{"compound": "La3Ga5HfO14", "space_group": "P321", "method": "r2SCAN", "formation energy [eV per atom]": -2.89}
{"compound": "Pt₁₁AsS₂₄", "space_group": "R3̄", "method": "rev-vdW-DF2", "formation energy [eV per atom]": -0.38}
{"compound": "Zr₃₂GeTe₃₁", "space_group": "Cm", "method": "r2SCAN", "formation energy [eV per atom]": -1.00}
{"compound": "Hf₆ON", "space_group": "R3̄", "method": "r2SCAN", "formation energy [eV per atom]": -1.25}